We ran HSE06-D3(BJ)//r²SCAN+rVV10 on the reaction MoCl5 → MoCl4* + Cl* at a full inhibitor layer of HCOOH (bound by HCOOH + OH* → CHO2* + H2O; 4.5 per nm²), less one molecule per cell, on a-Al₂O₃ slab with 7.2 surface OH per nm² (1.11 nm² supercell) (remark: not checked against measurements; from a constrained structure, not a true saddle; one patch of a glass that a learned potential made; the slab has a lower form) and found that its apparent barrier (transition state vs. separated reactants) is 0.22 eV, its surface reaction barrier starting from the adsorbed state is 1.81 eV and its change in transition-state energy due to the inhibitor (inhibited − uninhibited, most favorable site on each) is 2.19 eV.
When the reaction [C6H5N]H* + HfCl4 → [C6H5N]HfCl3* + HCl at a full inhibitor layer of aniline (bound by aniline → C6H6N* + H*; 1.4 per nm²) on dehydrated amorphous SiO₂ with 1.4 free OH groups per nm² and strained, exposed Si atoms (1.45 nm² supercell) is calculated with ωB97M-V//r²SCAN+rVV10 (remark: not checked against measurements; from a constrained structure, not a true saddle; one patch of a glass that a learned potential made; the slab has a lower form), the apparent barrier (transition state vs. separated reactants) is 0.44 eV and the surface reaction barrier starting from the adsorbed state is 1.80 eV.
When the reaction HfCl4 → HfCl3* + Cl* at a full inhibitor layer of 2,2,6,6-tetramethyl-3,5-heptanedione (enol) (bound by Hthd → C11H19O2* + ½ H2; 1.3 per nm²), less one molecule per cell, on bare Cu(111) (1.48 nm² cell) is calculated with optB88-vdW//r²SCAN+rVV10 (remark: not checked against measurements), the apparent barrier (transition state vs. separated reactants) is -1.03 eV, the surface reaction barrier starting from the adsorbed state is 0.15 eV, the change in transition-state energy due to the inhibitor (inhibited − uninhibited, most favorable site on each) is -0.32 eV and the ΔE, separated reactants → adsorbed products is -1.11 eV.
When the reaction AlEt3 → C6H14Al* + H* (by C-H scission; AlEt3 = triethylaluminium) at a full inhibitor layer of (dimethylamino)trimethylsilane (bound by SiMe3(NMe2) → SiC5H14N* + ½ H2; 2.0 per nm²) on bare tungsten(110) (1.48 nm² supercell) is calculated with r²SCAN+rVV10 (remark: not checked against measurements; the top may be a constrained point on the way into the layer), the apparent barrier (transition state vs. separated reactants) is 0.14 eV and the change in transition-state energy due to the inhibitor (inhibited − uninhibited, most favorable site on each) is 2.52 eV.
We ran rev-vdW-DF2//r²SCAN+rVV10 on the reaction [C4H10N]* + HfCl4 → Cl* + [C4H10N]HfCl3 at a full inhibitor layer of butylamine (bound by BuNH2 + OH* → C4H10N* + H2O; 4.2 per nm²) on a-HfO₂ slab with 6.7 surface OH per nm² (1.19 nm² supercell) (remark: not checked against measurements; one patch of a glass that a learned potential made) and found that its apparent barrier (transition state vs. separated reactants) is 0.21 eV, its surface reaction barrier starting from the adsorbed state is 0.69 eV, its ΔE, separated reactants → adsorbed products is -0.12 eV and its E(separated products) − E(separated reactants) is 0.22 eV.
We ran rev-vdW-DF2//r²SCAN+rVV10 on the reaction RuO4 → RuO3* + O* at a full inhibitor layer of trimethoxy(propyl)silane (bound by Si(nPr)(OMe)3 → SiC6H15O3* + ½ H2; 1.9 per nm²), less one molecule per cell, on bare ruthenium(0001) (1.57 nm² supercell) (remark: not checked against measurements; an unconfirmed saddle) and found that its apparent barrier (transition state vs. separated reactants) is -4.99 eV and its change in transition-state energy due to the inhibitor (inhibited − uninhibited, most favorable site on each) is -0.45 eV.
When the reaction Si-N + H2 → Si-H + H-N of one molecule with one Si-N bond in Si₃N₄ (amorphous) (for one representative 1.74 Å Si–N bond, attacked Si coordinated by 4 N, leaving N by 3 Si, at 93° and 145° to the breaking bond) is calculated with r²SCAN on r²SCAN+rVV10 geometries (remark: barely checked against measurements; a learned potential made the glass; other bonds change too; probably about 0.2 eV too low, to judge by coupled cluster on molecules; the attacked bond doesn't fully break), the E(TS) − E(free molecule) − E(empty glass) is 2.53 eV and the activation energy relative to the molecule's lowest-energy state next to the bond is 1.15 eV.
We ran rev-vdW-DF2//r²SCAN+rVV10 on the reaction MoOF4 → MoOF3* + F* at a full inhibitor layer of aniline (bound by aniline → C6H6N* + ½ H2; 4.5 per nm²), less one molecule per cell, on clean (100)-oriented TiN surface (1.78 nm² supercell) (remark: not checked against measurements; from a constrained structure, not a true saddle) and found that its apparent barrier (transition state vs. separated reactants) is -2.88 eV, its surface reaction barrier starting from the adsorbed state is -0.14 eV and its change in transition-state energy due to the inhibitor (inhibited − uninhibited, most favorable site on each) is 0.36 eV.
We ran optB88-vdW//r²SCAN+rVV10 on the reaction [CH3S]* + Mo(CO)6 → [CH3S]Mo(CO)5* + CO at a full inhibitor layer of methanethiol (bound by MeSH → CH3S* + ½ H2; 7.8 per nm²), less one molecule per cell, on bare molybdenum(110) (1.54 nm² supercell) (remark: not checked against measurements; the top may be a constrained point on the way into the layer) and found that its apparent barrier (transition state vs. separated reactants) is 0.53 eV.